Computed values

| Compound | Symmetry | Functional | Electron effective mass along b [mₑ] | Electron effective mass along the a axis [mₑ] | Electron m* (∥ c) [mₑ] |
|---|---|---|---|---|---|
| Tl2BeF4 | Pnma | r²SCAN | 0.63 | 0.69 | 0.72 |